Fe3As [P63/mmc], (10-10) surface, 13.0 Å film
functional: HSE06
remark: doubtful: it includes the strain energy of another functional's geometry
surface formation energy: 0.62 J m-2

K2VCl3F(010) [Immm], 7.3 Å film
functional: LDA+U
remark: not the ground state; doubtful: it includes the strain energy of another functional's geometry
surface formation energy: 0.45 J m-2

Ga2Al2P3As(11-20) [P3m1], 5.8 Å film
functional: r2SCAN+D4
surface formation energy: 1.00 J m-2

Pd(0001) [R-3m], 6.8 Å film
functional: HSE06
remark: doubtful: it includes the strain energy of another functional's geometry
surface formation energy: 1.22 J m-2
expt.: Pd (fcc, Fm-3m): mean surface energy 2.1 J/m²

SrO2 [C2/c], (010) surface, 7.6 Å film
functional: mBEEF
remark: doubtful: it includes the strain energy of another functional's geometry
surface formation energy: 1.02 J m-2

Mg5La6Ag [Cmmm], (100) surface, 8.2 Å film
functional: r2SCAN+SOC
remark: doubtful: it includes the strain energy of another functional's geometry
surface formation energy: 0.81 J m-2

MgRuIn2(010) [Cmcm], 10.5 Å film
functional: HSE12s
remark: doubtful: it includes the strain energy of another functional's geometry
surface formation energy: 0.75 J m-2

MgOsO4(010) [Cmmm], 13.0 Å film
functional: PBEsol
surface formation energy: 0.70 J m-2

Nb10C7(010) [C2/m], 15.5 Å film
functional: PBEsol
surface formation energy: 2.94 J m-2

NaBeP [P4/nmm], (100) surface, 9.4 Å film
functional: vdW-DF3-opt1
surface formation energy: 0.72 J m-2

AgInGeO4(100) [I-4], 10.8 Å film
functional: PBEsol
surface formation energy: 0.72 J m-2

InTeS2(11-20) [R-3m], 5.7 Å film
functional: HSE06
remark: doubtful: it includes the strain energy of another functional's geometry
surface formation energy: 0.32 J m-2

BaRhPd2Ga4(11-20) [R-3m], 6.4 Å film
functional: MACE-MPA-0 (machine-learned potential)
surface formation energy: 0.77 J m-2

Mg3Y3Au2Ga [P-62m], (10-10) surface, 13.1 Å film
functional: MACE-MPA-0 (machine-learned potential)
surface formation energy: 1.03 J m-2

VNi6Ge6(10-11) [P6/mmm], 11.3 Å film
functional: r2SCAN+rVV10
remark: doubtful: it includes the strain energy of another functional's geometry
surface formation energy: 1.66 J m-2

Ru2CoNi2Al5(110) [P4mm], 8.3 Å film
functional: LDA
remark: doubtful: it includes the strain energy of another functional's geometry
surface formation energy: 2.45 J m-2